Ta3Nb3V2N8 (P3m1) by MACE-MPA-0 (machine-learned potential) → energy of formation -1.01 eV/atom
SnZrS4, nanosheet by PBEsol → electron affinity 6.29 eV